MnFeAs (F-43m) was studied in PET-OMat-S (machine-learned potential), where its G_Hill equals 64.05 GPa, its VRH-averaged elastic modulus E equals 171.3 GPa, its elastic constant C11 equals 250.7 GPa, its elastic constant C12 equals 137.3 GPa, its elastic constant C44 equals 69.51 GPa and its Poisson's ratio (Voigt–Reuss–Hill average) equals 0.337. Within EV93, the (0001) surface of BaMn3As3 (P63/m) (10.2 Å film) (remark: doubtful) is found to have a workfunction of 3.51 eV. A Pb-on-Sb substitution in Am1 Sb1 (R-3m, rhombohedral) (1 in 14) was studied in DFT-PBEsol (remark: doubtful), where its DOS near E_F (about ±0.4 eV) equals 2.263 states/eV per atom. Ga2 Pd1 Sc3 (P4/mmm, tetragonal) was studied in MS0 (remark: doubtful: it includes the strain energy of another functional's geometry), where its formation energy equals -0.77 eV/atom. Within r2SCAN+rVV10, an In-on-Pt substitution (next to 6 Se) in a sheet of Pt2 S1 Se3 (1 in 12) (remark: doubtful: the moment doesn't fit the electron count, so bands are partly filled on this k-mesh) is found to have a total magnetization of the cell of 0.887 μ_B and a largest on-site spin moment of 0.104 μ_B. Within r2SCAN+rVV10, Si substituting for Sb (site 4 of 4) in Ga3Al5As4Sb4 (R3m) (1 in 12) (remark: doubtful) is found to have a total magnetization of the cell of 0.250 μ_B and a largest on-site spin moment of 0.041 μ_B. A Ga-on-In substitution in Ca2 In1 Zn3 (Cm, monoclinic) (1 in 4) was studied in r2SCAN+SOC (remark: doubtful: it includes the strain energy of another functional's geometry), where its substitutional energy equals -0.07 eV. Within DFT-HSE06, Hf1 O4 Sn1 (Cmmm, orthorhombic) is found to have a theoretical band-gap energy of 4.15 eV. the (11-20) Co1 Fe1 Ni1 Pt1 surface (R3m, rhombohedral) (7.8 Å film) was studied in MACE-MPA-0 (machine-learned potential), where its surface formation energy equals 2.09 J/m2. the (110) Pt5 Ru3 surface (P4/mmm, tetragonal) (7.7 Å film) was studied in DFT-HSE06, where its workfunction equals 5.47 eV. A neutral Cd vacancy (site 3 of 7) in Cd7 Mg1 S4 Se4 (P1, triclinic) (32-atom cell) was studied in DFT-r2SCAN, where its mean outward displacement of first-shell atoms from the defect site equals -0.064 Å and its largest host-atom relaxation distance equals 0.187 Å. the (100) Ag1 Al4 Co2 Ni1 surface (Cmmm, orthorhombic) (9.1 Å film) was studied in DFT-r2SCAN, where its mean nearest-neighbour (NN) spacing equals 2.457 Å, its slab thickness d between the centres of the outermost atoms equals 8.199 Å and its minimum nearest-neighbour distance equals 2.383 Å. Co3 Ga2 Ge1 Sn1 (C2/c, monoclinic) was studied in PET-OMat-S (machine-learned potential), where its average volume per atom equals 14.4 Å³ per atom. Cu1 O1 Se1 Y1 (P4/nmm, tetragonal) was studied in DFT-PBEsol, where its CBM effective mass equals 0.23 mₑ. Within HISS, the (100) surface of NaMg2AlS4 (I-42m) (12.0 Å film) is found to have an E_vac − E_VBM of 7.11 eV. the (11-20) beta-USi2 surface (P6/mmm, hexagonal) (4.0 Å film) was studied in PBEsol+SOC (remark: doubtful: differences from other cells or methods may come from unequal k-meshes, smearings or other settings), where its largest on-site spin moment equals 1.553 μ_B and its magnitude of the largest atomic orbital magnetic moment equals 2.147 μ_B. the (100) C2 Ta1 V1 surface (C2/m, monoclinic) (12.9 Å film) was studied in r2SCAN+SOC (remark: doubtful: it includes the strain energy of another functional's geometry), where its surface formation energy equals 1.48 J/m2. The (11-20) surface of MgCd2Zn2Se5 (R3m) (4.1 Å film) was studied in DFT-PBEsol, where its surface formation energy equals 0.31 J/m2. Within DFT-r2SCAN, Ni8Sb (I4/mmm) is found to have a DOS near E_F (about ±0.2 eV) of 1.084 states/eV per atom, a DOS spin polarization near E_F of -61.40 % and a largest on-site spin moment of 0.564 μ_B. Cl6 Nb1 Rb1 (R-3m, rhombohedral) was studied in DFT-r2SCAN, where its formation energy equals -1.75 eV/atom. Within r2SCAN+rVV10, the (101) Ag1 Pd5 Zn4 surface (P4/mmm, tetragonal) (11.4 Å film) (remark: doubtful) is found to have a workfunction of 4.23 eV. In the lab, BaTiO3 (perovskite, P4mm) shows a band gap of 3.3 eV (approximate). Within DD-r2SCANH, rhombohedral BaTiO3 (R3m) is found to have a theoretical width of the largest electronic gap close to E_F of 4.129 eV and a theoretical occupied-unoccupied gap of 4.129 eV. U2PdS4 (Fdd2) was studied in HISS, where its theoretical width of the largest electronic gap close to E_F equals 1.287 eV, its theoretical occupied-unoccupied gap equals 1.287 eV and its largest on-site spin moment equals 1.868 μ_B. the (110) Bi2 Ga1 surface (I4/mmm, tetragonal) (13.2 Å film) was studied in DFT-r2SCAN, where its surface formation energy equals 0.31 J/m2. Ca5Mg (P4/mmm) was studied in SevenNet-l3i5 (machine-learned potential) (remark: doubtful: it relaxed to a cell whose proportions differ from the given one's by over 8%), where its formation energy equals -0.02 eV/atom. Cd substituting for Au (11-fold site) in Au2Zn3Sn2 (P63/mmc) (1 in 12) was studied in DFT-HSE06 (remark: doubtful), where its substitutional energy equals 1.15 eV. the (010) Cu1 Rb2 S4 V1 surface (Fddd, orthorhombic) (9.9 Å film) was studied in DFT-PBEsol, where its E_vac − E_CBM equals 3.96 eV. Within optB86b-vdW, Cr2GaC MAX phase (P63/mmc) is found to have a DOS near E_F (about ±0.4 eV) of 0.908 states/eV per atom. Within DFT-r2SCAN, the (010) surface of ZrWMoN2 (Cc) (5.2 Å film) is found to have a DOS near E_F (about ±0.2 eV) of 0.403 states/eV per atom. LiCu3TiTe4 (P-43m) was studied in MS-B86bl, where its threshold energy for strong absorption (10 per micrometer) equals 1.714 eV, its optical reflectance for 589 nm light equals 46.12 %, its n(589 nm) equals 3.780, its imaginary refractive index (589 nm) equals 2.283, its n(193 nm) equals 1.971 and its imaginary refractive index (193 nm) equals 1.882. Ca1 Sn2 Sr1 Zn2 (P3m1, trigonal) was studied in DFT-PBEsol, where its average volume per atom equals 24.3 Å³ per atom. Within DFT-r2SCAN, a neutral Ru vacancy (site 2 of 2) in O6 Ru1 Y3 (R-3, rhombohedral) (40-atom cell, from the pure elements) (remark: doubtful: it includes the strain energy of another functional's geometry) is found to have a ΔE_f of 4.84 eV.